Within r²SCAN+rVV10, La4ZrAs5 in I4 is found to have an energy width ΔE of the hyperbolic window of 0.00 eV and a mean interband ε″ (800–2500 nm) of 3.9.